First-principles data

We ran r²SCAN on SnSi7C4Ge4 in P3m1, No. 156 and found that its DOS near EF (about ±0.4 eV) is 0.112 states/eV per atom.

We ran GGA-PBEsol on Co4HfZrSi4 in Cmmm, No. 65 and found that its DOS near EF (about ±0.4 eV) is 0.555 states/eV per atom, its G_Hill is 117.5 GPa, its Young's modulus (Voigt–Reuss–Hill average) is 295.6 GPa, its frequency of the highest optical mode at Γ in the computed cell is 524.2 cm^-1, its enthalpy of mixing ΔH_mix from the I4/mmm end members Co2HfSi2 and Co2ZrSi2 is 0.125 meV atom⁻¹ and its Poisson's ratio (Voigt–Reuss–Hill average) is 0.258.